Calculated properties

Al at the Σ5 (001) twist grain boundary in fcc Ir, substituting for Ir 1.2 Å from the boundary plane, one solute atom per 0.74 nm² by r2SCAN meta-GGA (remark: this method missed its lab check) -> segregation energy from a substitutional site in bulk Ir (negative if bound) -0.20 eV